Calculated properties

We ran PET-OMAD-S (machine-learned potential) on the (110) surface of SnSi2 in I41/amd (8.7 Å film) and found that its surface formation energy is 1.1 J m-2.